First-principles data

* Chevrel-phase Mo3Te4, Ti incorporated on the Mo sublattice, 1 in 12: PET-OMat-S (machine-learned potential) ΔE_sub -0.5 eV
* TeAsCl in P3m1, No. 156, nanosheet, 1 layer: HSE06+D3(BJ) effective mass of electrons 0.17 m_e
* Ti2TaB6 in P-31m: r2SCAN density of states N(E) averaged over approximately EF ± 0.4 eV 0.214 states/eV per atom
* TaTi7N4 in Imma, No. 74, middle pair: r2SCAN+SOC (remark: doubtful: it includes the strain energy of another functional's geometry) pair interaction energy E_int (negative values indicate attraction) 0.046 eV
* CaBi2O4 in R-3m, sheet, 1 layer: LDA cleavage energy 0.3 J m⁻²
* LaCrS3 in Pnma, No. 62, (001) surface plane, 13.0 Å film: PBEsol+DMFT largest persistent d-electron local moment in the paramagnet 3.139 μ_B, maximum equal-time d-shell moment 3.347 μ_B
* Sc2Ni3Zn in P63/mmc, No. 194, (10-10) surface plane, 12.9 Å film: PBEsol calculated bandgap energy 0.0 eV
* Hf3Pd5 in P4/mmm, No. 123, (110) surface plane, 4.8 Å film: r2SCAN+D3(BJ)-ATM density of states N(E) averaged over approximately EF ± 0.2 eV 0.817 states/eV per atom